We ran the study of doping limits (r2SCAN+rVV10, against HSE06's band edges) on InAsS3 (Cmc2_1, No. 36) and found that its n-type dopability limit below the conduction-band minimum (CBM) is 0.52 eV and its p-type pinning energy relative to the VBM is 0.14 eV. When Cu2HgSiSe4 (Pmn21) is calculated with the study of doping limits (r2SCAN, against HSE06's band edges), the n-type dopability limit below the conduction-band minimum (CBM) is 0.32 eV and the p-type pinning energy relative to the VBM is 0.11 eV. We ran the study of doping limits (r2SCAN, against HSE06's band edges) on Al2Ti6O (Fm-3m, No. 225) and found that its n-type dopability limit below the conduction-band minimum (CBM) is -0.67 eV and its p-type pinning energy relative to the VBM is -0.16 eV. We ran the study of doping limits (r2SCAN, against HSE06's band edges) on Li2CaGeSe4 (I-42m) and found that its n-type dopability limit below the conduction-band minimum (CBM) is 0.71 eV. When LaNd3Ga4O12 (Pm) is calculated with the study of doping limits (r2SCAN, against HSE06's band edges), the n-type dopability limit below the conduction-band minimum (CBM) is 1.09 eV and the p-type pinning energy relative to the VBM is 1.15 eV. When Ruddlesden–Popper Sn2Ba3O7 is calculated with the study of doping limits (r2SCAN, against HSE06's band edges), the n-type dopability limit below the conduction-band minimum (CBM) is -0.644 eV and the p-type pinning energy relative to the VBM is 0.94 eV. We ran the study of doping limits (r2SCAN+rVV10, against HSE06's band edges) on Ge4Se9 (Pca2_1, No. 29) and found that its n-type dopability limit below the conduction-band minimum (CBM) is 0.159 eV and its p-type pinning energy relative to the VBM is 0.09 eV. When CdZnGe2As4 (I-4) is calculated with the study of doping limits (r2SCAN, against HSE06's band edges), the n-type dopability limit below the conduction-band minimum (CBM) is -0.24 eV and the p-type pinning energy relative to the VBM is -0.11 eV. When Cd2HgTe3 (Cc, No. 9) is calculated with the study of doping limits (r2SCAN+rVV10, against HSE06's band edges), the n-type dopability limit below the conduction-band minimum (CBM) is -0.16 eV and the p-type pinning energy relative to the VBM is -0.23 eV. We ran the study of doping limits (r2SCAN+rVV10, against HSE06's band edges) on SnIn2ZnO6 (R3, No. 146) and found that its n-type dopability limit below the conduction-band minimum (CBM) is -0.786 eV and its p-type pinning energy relative to the VBM is 2.33 eV. We ran the study of doping limits (r2SCAN, against HSE06's band edges) on BiZrO4 (P-1) and found that its n-type dopability limit below the conduction-band minimum (CBM) is 1.02 eV and its p-type pinning energy relative to the VBM is 1.04 eV. When ordered Sr0.2Ca0.8O (C2/m, No. 12) is calculated with the study of doping limits (r2SCAN, against HSE06's band edges), the n-type dopability limit below the conduction-band minimum (CBM) is 0.02 eV and the p-type pinning energy relative to the VBM is 0.07 eV. When stannite ZnCu2SiTe4 is calculated with the study of doping limits (r2SCAN+rVV10, against HSE06's band edges), the n-type dopability limit below the conduction-band minimum (CBM) is 0.70 eV and the p-type pinning energy relative to the VBM is -0.14 eV. When Ag10Si3S11 (P-1, No. 2) is calculated with the study of doping limits (r2SCAN, against HSE06's band edges), the n-type dopability limit below the conduction-band minimum (CBM) is 0.93 eV. When Cu2GeSeS2 (Imm2, No. 44) is calculated with the study of doping limits (r2SCAN, against HSE06's band edges), the n-type dopability limit below the conduction-band minimum (CBM) is -0.106 eV and the p-type pinning energy relative to the VBM is -1.02 eV. When wurtzite aluminum antimonide (P6_3mc, No. 186) is calculated with the study of doping limits (r2SCAN, against HSE06's band edges), the n-type dopability limit below the conduction-band minimum (CBM) is -0.09 eV and the p-type pinning energy relative to the VBM is -0.71 eV. When Mg2In2Se5 (P-3m1) is calculated with the study of doping limits (r2SCAN+rVV10, against HSE06's band edges), the n-type dopability limit below the conduction-band minimum (CBM) is -0.02 eV, the p-type pinning energy relative to the VBM is 0.86 eV and the larger of the n-type and p-type doping limits is 0.86 eV. When AlCd2AgSe4 (I-42m, No. 121) is calculated with the study of doping limits (r2SCAN, against HSE06's band edges), the n-type dopability limit below the conduction-band minimum (CBM) is 0.22 eV, the p-type pinning energy relative to the VBM is 0.55 eV and the min(n-type doping limit below CBM, p-type doping limit above VBM) is 0.22 eV. We ran the study of doping limits (r2SCAN, against HSE06's band edges) on HfGe2O6 (Pbcn) and found that its n-type dopability limit below the conduction-band minimum (CBM) is 0.22 eV. When InMg2CuSe4 (Cm, No. 8) is calculated with the study of doping limits (r2SCAN+rVV10, against HSE06's band edges), the n-type dopability limit below the conduction-band minimum (CBM) is -0.21 eV and the p-type pinning energy relative to the VBM is 0.30 eV. We ran the study of doping limits (r2SCAN, against HSE06's band edges) on ZnSiAsP (I212121) and found that its n-type dopability limit below the conduction-band minimum (CBM) is 0.15 eV and its p-type pinning energy relative to the VBM is -0.20 eV. We ran the study of doping limits (r2SCAN, against HSE06's band edges) on Au2BaGeSe4 (I222, No. 23) and found that its n-type dopability limit below the conduction-band minimum (CBM) is 0.655 eV. When CuZn2GaS4 (I-4) is calculated with the study of doping limits (r2SCAN, against HSE06's band edges), the n-type dopability limit below the conduction-band minimum (CBM) is 0.77 eV and the p-type pinning energy relative to the VBM is 0.39 eV. When Na3YSi2O7 (P63) is calculated with the study of doping limits (r2SCAN, against HSE06's band edges), the n-type dopability limit below the conduction-band minimum (CBM) is 0.37 eV. We ran the study of doping limits (r2SCAN+rVV10, against HSE06's band edges) on 4H-tin(IV) sulfide (P6_3mc, No. 186) and found that its n-type dopability limit below the conduction-band minimum (CBM) is -0.93 eV and its p-type pinning energy relative to the VBM is 0.66 eV. We ran the study of doping limits (r2SCAN, against HSE06's band edges) on AlMnSi (I4mm, No. 107) and found that its n-type dopability limit below the conduction-band minimum (CBM) is 0.69 eV, its p-type pinning energy relative to the VBM is 0.71 eV and its larger of the n-type and p-type doping limits is 0.71 eV. When AlCuGeSe4 (I-4, No. 82) is calculated with the study of doping limits (r2SCAN, against HSE06's band edges), the n-type dopability limit below the conduction-band minimum (CBM) is 0.71 eV, the p-type pinning energy relative to the VBM is 0.39 eV and the min(n-type doping limit below CBM, p-type doping limit above VBM) is 0.39 eV. We ran the study of doping limits (r2SCAN, against HSE06's band edges) on ordered Mg0.25Cd0.75Te (Amm2, No. 38) and found that its n-type dopability limit below the conduction-band minimum (CBM) is -0.26 eV and its p-type pinning energy relative to the VBM is -0.02 eV. We ran the study of doping limits (r2SCAN, against HSE06's band edges) on Zr5SrBa4O15 (R-3m, No. 166) and found that its n-type dopability limit below the conduction-band minimum (CBM) is -0.36 eV. When rock-salt lead(II) telluride (Fm-3m, No. 225) is calculated with the study of doping limits (r2SCAN+rVV10, against HSE06's band edges), the n-type dopability limit below the conduction-band minimum (CBM) is 0.059 eV and the p-type pinning energy relative to the VBM is -0.32 eV. When ordered CdSe0.5S0.5 (P3m1, No. 156) is calculated with the study of doping limits (r2SCAN, against HSE06's band edges), the n-type dopability limit below the conduction-band minimum (CBM) is -0.909 eV and the p-type pinning energy relative to the VBM is -0.25 eV. We ran the study of doping limits (r2SCAN, against HSE06's band edges) on scheelite-type LuVO4 (I41/a) and found that its n-type dopability limit below the conduction-band minimum (CBM) is -0.40 eV and its p-type pinning energy relative to the VBM is 1.22 eV.